Simulation summary

Formula & Space group & Case & Method & Lattice constant a [Å] & Lattice constant b [Å] & Lattice constant c [Å] & Density [g/cm³] & Mean distance to the nearest neighbour [Å] & Shortest distance from Se to its first shell of neighbours [Å] \\
\hline
Pb$_6$Sn$_2$Se$_3$Te$_5$ & Amm2, No. 38 & -1% biaxial strain in the (001) plane & GGA-PBEsol & 4.398 & 8.794 & 25.13 & 8.051 & 3.064 & 2.995 \\